| formula | symmetry | case | functional | result |
|---|---|---|---|---|
| Ga₂Y₂Mg | P4/mbm, tetragonal | neutral Y on the Ga site, 30-atom cell, from the pure elements | PET-OMat-S (machine-learned potential) | defect formation enthalpy ΔH_f 2.41 eV |
| ScInS2 | - | (11-20) film, about 7 Å thick (on the ordered crystal's own axes), with Te for the outermost S | HSEsol | electron affinity (EA) 3.67 eV |